r2SCAN+rVV10 with dielectric-dependent hybrid r2SCAN band edges run on P-4m2 InGaP2(112) [zincblende (110)] on P-4m2 Ga2AsP(100) [zincblende (110)], fit 3 (remark: not checked against measurements) finished: VBO (film relative to the substrate) = -0.17 eV, CBO (film relative to the substrate) = -0.12 eV